Calculated properties

crystal	system	functional	remark	result
hexagonal ZnO (P63mc) in which Al substitutes for 2.08% of the Zn (dopant concentration 8.8×10²⁰ cm⁻³)	periodic array of neutral dopants, at the undoped r2SCAN lattice, no spin-orbit coupling	LAK on r2SCAN geometries	not checked against measurements	relative band velocity at E_F (doped/undoped, with the dopant-array band-folding correction) 1; spectral weight of the band crossing E_F after unfolding 99 %; Al band character at E_F 0.5 %; Fermi-surface band character from the original atom on the dopant site, before substitution 0.9 %
InAs (F-43m) with Zn on 6.25% of the In sites (1.1×10²¹ cm⁻³)	periodic array of neutral dopants, at the undoped r2SCAN+rVV10 lattice, no spin-orbit coupling	LAK on r2SCAN geometries	not checked against measurements	relative band velocity at E_F (doped/undoped, with the dopant-array band-folding correction) 0.99; spectral weight of the band crossing E_F after unfolding 95 %; Zn band character at E_F 3.3 %; Fermi-surface band character from the original atom on the dopant site, before substitution 1.8 %
InAs (F-43m) with Se on 3.7% of the As sites (6.6×10²⁰ cm⁻³)	periodic array of neutral dopants, at the undoped r2SCAN+rVV10 lattice, no spin-orbit coupling	HSE06 on r2SCAN geometries	not checked against measurements	relative band velocity at E_F (doped/undoped, with the dopant-array band-folding correction) 0.99; spectral weight of the band crossing E_F after unfolding 93 %; Se band character at E_F 2.6 %; Fermi-surface band character from the original atom on the dopant site, before substitution 1.5 %
In₂O₃:Y (Ia-3, 6.25% of In sites, [Y] = 1.9×10²¹ cm⁻³)	periodic array of neutral dopants, site beside 6 O, at the undoped r2SCAN lattice, site symmetry 2, no spin-orbit coupling	HSE06 on r2SCAN geometries	not checked against measurements; another form is close in energy, and other methods may prefer it	v_doped/v_undoped (conduction band velocity, supercell folding corrected, at the filling level for one electron per dopant) 0.99; retained spectral weight (unfolded conduction band, at the level for 1 electron/dopant) 95 %; projection of the conduction band onto Y atoms at the Fermi energy for one electron per dopant atom 1.3 %; percentage contribution of the replaced atom to the undoped conduction band, at the level it would fill to if each dopant gave one electron 3.2 %
GaAs (F-43m) with Te on 3.7% of the As sites (8.1×10²⁰ cm⁻³)	periodic array of neutral dopants, at the undoped r2SCAN lattice, no spin-orbit coupling	r2SCAN	not checked against measurements	relative band velocity at E_F (doped/undoped, with the dopant-array band-folding correction) 1; spectral weight of the band crossing E_F after unfolding 98 %; Te band character at E_F 2.7 %; Fermi-surface band character from the original atom on the dopant site, before substitution 1.4 %
crystalline germanium (Fd-3m) with 3.4×10²⁰ cm⁻³ of boron impurities occupying 0.781% of the lattice sites	periodic array of neutral dopants, at the undoped r2SCAN lattice, no spin-orbit coupling, conduction band edge taken at L	r2SCAN	not checked against measurements	relative band velocity at E_F (doped/undoped, with the dopant-array band-folding correction) 0.99; spectral weight of the band crossing E_F after unfolding 99 %; B band character at E_F 0.7 %; Fermi-surface band character from the original atom on the dopant site, before substitution 0.8 %
4H polytype of SiC (P6₃mc) with gallium substituted for 2.78% of its carbon atoms (1.3×10²¹ dopants per cm³)	periodic array of neutral dopants, site beside 4 Si (hexagonal), at the undoped r2SCAN lattice, site symmetry 3m, no spin-orbit coupling	HSE06 on r2SCAN geometries	not checked against measurements; another form is close in energy, and other methods may prefer it	band velocity relative to the undoped band's (corrected for the array's band folding, valence band, at the level that one hole per dopant would reach) 0.92; spectral weight retained by the unfolded valence band at the level one hole per dopant would reach 74 %; share of the band on Ga (valence band, at the level that one hole per dopant would reach) 0.6 %; share of the band on the replaced atom before doping (valence band, at the level that one hole per dopant would reach) 2.1 %
SnO₂ (tetragonal, P42/mnm) with 6.25% Sb occupancy of the Sn site (1.7×10²¹ cm⁻³)	periodic array of neutral dopants, at the undoped r2SCAN lattice, no spin-orbit coupling	r2SCAN	not checked against measurements	relative band velocity at E_F (doped/undoped, with the dopant-array band-folding correction) 1; spectral weight of the band crossing E_F after unfolding 91 %; Sb band character at E_F 11 %; Fermi-surface band character from the original atom on the dopant site, before substitution 3.2 %
In₂O₃:La (Ia-3, 6.25% of In sites, [La] = 1.9×10²¹ cm⁻³)	periodic array of neutral dopants, site beside 6 O, at the undoped r2SCAN lattice, site symmetry 2, no spin-orbit coupling	r2SCAN	not checked against measurements; another form is close in energy, and other methods may prefer it	v_doped/v_undoped (conduction band velocity, supercell folding corrected, at the filling level for one electron per dopant) 1; retained spectral weight (unfolded conduction band, at the level for 1 electron/dopant) 92 %; projection of the conduction band onto La atoms at the Fermi energy for one electron per dopant atom 0.9 %; percentage contribution of the replaced atom to the undoped conduction band, at the level it would fill to if each dopant gave one electron 3.4 %
rhombohedral InGaZnO₄ (R3m) with F substituting for 2.78% of the O (1.4×10²¹ dopants per cm³)	crystal with Ga and Zn in separate layers, periodic array of neutral dopants, site beside 1 Ga and 3 Zn, at the undoped r2SCAN lattice, site symmetry m, no spin-orbit coupling	r2SCAN	not checked against measurements; another form is close in energy, and other methods may prefer it	relative band velocity at E_F (doped/undoped, with the dopant-array band-folding correction) 1; spectral weight of the band crossing E_F after unfolding 98 %; F band character at E_F 0.6 %; Fermi-surface band character from the original atom on the dopant site, before substitution 1.2 %
3C polytype of SiC (F-43m) in which bismuth substitutes for 0.926% of the silicon atoms (4.5×10²⁰ dopants per cm³)	periodic array of neutral dopants, at the undoped r2SCAN lattice, no spin-orbit coupling	r2SCAN	not checked against measurements	relative band velocity at E_F (doped/undoped, with the dopant-array band-folding correction) 0.99; spectral weight of the band crossing E_F after unfolding 99 %; Bi band character at E_F 1.9 %; Fermi-surface band character from the original atom on the dopant site, before substitution 0.6 %
SnO₂ (tetragonal, P42/mnm) with 6.25% Ce occupancy of the Sn site (1.7×10²¹ cm⁻³)	periodic array of neutral dopants, at the undoped r2SCAN lattice, no spin-orbit coupling	r2SCAN	not checked against measurements	v_doped/v_undoped (conduction band velocity, supercell folding corrected, at the filling level for one electron per dopant) 0.93; retained spectral weight (unfolded conduction band, at the level for 1 electron/dopant) 73 %; projection of the conduction band onto Ce atoms at the Fermi energy for one electron per dopant atom 8.9 %; percentage contribution of the replaced atom to the undoped conduction band, at the level it would fill to if each dopant gave one electron 3.2 %
C2/m β-Ga₂O₃ with 1.67% H substitution on the O sublattice (9.5×10²⁰ dopants/cm³)	periodic array of neutral dopants, site beside 3 Ga (1 of them tetrahedral), at the undoped r2SCAN lattice, site symmetry m, no spin-orbit coupling	TASK on r2SCAN geometries	not checked against measurements; another form is close in energy, and other methods may prefer it	relative band velocity at E_F (doped/undoped, with the dopant-array band-folding correction) 0.78; spectral weight of the band crossing E_F after unfolding 78 %; H band character at E_F 0.5 %; Fermi-surface band character from the original atom on the dopant site, before substitution 0.8 %
Sr-doped ZnO (P63mc, 6.25% of Zn sites substituted, 2.6×10²¹ cm⁻³)	periodic array of neutral dopants, at the undoped r2SCAN lattice, no spin-orbit coupling	HSE06 on r2SCAN geometries	not checked against measurements	v_doped/v_undoped (conduction band velocity, supercell folding corrected, at the filling level for one electron per dopant) 1.02; retained spectral weight (unfolded conduction band, at the level for 1 electron/dopant) 88 %; projection of the conduction band onto Sr atoms at the Fermi energy for one electron per dopant atom 1.3 %; percentage contribution of the replaced atom to the undoped conduction band, at the level it would fill to if each dopant gave one electron 2.7 %
SiGe (F-43m) with Bi on 3.12% of the Si sites (7.3×10²⁰ cm⁻³)	ordered alloy, periodic array of neutral dopants, at the undoped r2SCAN lattice, no spin-orbit coupling	TASK on r2SCAN geometries	not checked against measurements; the band is ill-defined at some k-points; the mass is rough, as the band is strongly mixed	relative band velocity at E_F (doped/undoped, with the dopant-array band-folding correction) 0.92
rhombohedral InGaZnO₄ (R3m) with Al substituting for 11.1% of the Zn (1.4×10²¹ dopants per cm³)	crystal with Ga and Zn in separate layers, periodic array of neutral dopants, at the undoped r2SCAN lattice, no spin-orbit coupling	HSE06 on r2SCAN geometries	not checked against measurements	relative band velocity at E_F (doped/undoped, with the dopant-array band-folding correction) 1.02; spectral weight of the band crossing E_F after unfolding 99 %; Al band character at E_F 0.4 %; Fermi-surface band character from the original atom on the dopant site, before substitution 0.9 %